HfTaSe4 [C2/m]
functional: r²SCAN+rVV10
ΔEf: -1.20 eV/atom

SrMo5O8 [P21/c]
functional: DFT-r2SCAN
ΔEf: -2.17 eV/atom

Zr₃Te₂S₄ [No. 164]
functional: r²SCAN+rVV10
ΔEf: -1.52 eV/atom

Sr₄CoNbO₈ [No. 65]
functional: r²SCAN+rVV10
ΔEf: -2.92 eV/atom

Y2MgS4 [Pnma]
functional: DFT-r2SCAN
ΔEf: -2.18 eV/atom

SnSi2O6 [C2/c]
functional: DFT-r2SCAN
ΔEf: -2.58 eV/atom

CeAuZn [Pnma]
functional: DFT-r2SCAN
ΔEf: -0.68 eV/atom

Fe6Ga5 [C2/m]
functional: DFT-r2SCAN
ΔEf: -0.11 eV/atom

InGaAsP [No. 160]
functional: r²SCAN+rVV10
ΔEf: -0.35 eV/atom

Al5As3Se3 [Cm]
functional: r²SCAN+rVV10
ΔEf: -0.76 eV/atom

LaMg4Ni2 [P42/mnm]
functional: DFT-r2SCAN
ΔEf: -0.13 eV/atom

MgS2 [Pa-3]
functional: DFT-r2SCAN
ΔEf: -1.12 eV/atom